| formula | symmetry | case | method | remark | result |
|---|---|---|---|---|---|
| B2 NiAl(110) surface | Pm-3m | 8.2 Å thick film | PW91 | doubtful: it includes the strain energy of another functional's geometry | surface formation energy 1.54 J m⁻² |
| Rb4PdPtCl8 | I4/mmm | - | PBEsol | - | calculated density 3.479 g/cm³; mean nearest-neighbour (NN) spacing 2.593 Å; a 10.08 Å; lattice parameter c 8.707 Å; mean nearest-neighbour (NN) distance of platinum for a coordination number of 4 2.295 Å; mean nearest-neighbour (NN) distance of palladium for a coordination number of 4 2.295 Å |
| pyrite-type PdS2 | - | Cl on the S site (ClS), 1-in-16 replacement | PBE | - | DOS near EF (about ±0.4 eV) 0.596 states/eV per atom |
| W3MoSe4Te4 | Pm | Ta on the W site (TaW) (next to 4 Se, 2 Te and 2 W), 1-in-6 replacement | r2SCAN+rVV10 | - | calculated HOMO-LUMO gap 0.000 eV |
| Li2Sr2CTe | Pmn21 | (100) surface, 8.2 Å film | TPSS | doubtful: it includes the strain energy of another functional's geometry | surface formation energy 0.39 J m⁻² |
| hexagonal graphite (C) | - | neutral F interstitial (F_i), 48-atom cell, chemical potentials of the pure elements | PBE | doubtful: it includes the strain energy of another functional's geometry | energy of formation 0.88 eV |
| WCrO6 | P4/n | two-dimensional (2D) nanosheet, 2-layer-thick film | rev-vdW-DF2 | doubtful | ionization potential (IP) 8.66 eV |
| Nb2N3(10-10) surface | P-3m1 | 5.2 Å thick film | LDA | doubtful | DOS near EF (about ±0.2 eV) 0.181 states/eV per atom |
| RbBSe3 | P21/c | (001) surface, 11.9 Å film | PBE | - | electron affinity (EA) 2.84 eV |
| MoNiP | P-62m | neutral P vacancy (VP) (3-fold site), 27 atoms per supercell | r2SCAN+SOC | - | DOS near EF (about ±0.4 eV) 0.588 states/eV per atom |
| SnGe2Si7C2 | Cm | - | r2SCAN | - | DOS near EF (about ±0.4 eV) 0.095 states/eV per atom |
| ZrSnHf2Si2O12 | C2 | - | LDA | - | atomic volume 19.9 Å^3/atom |